DFT results

Crystal & Symmetry & Theory & Near-Fermi-level density of states (DOS, window half-width ≈ 0.4 eV) [states/eV per atom] \\
\hline
Pt5Se6Te4 & P-1 & rev-vdW-DF2 & 0.362 \\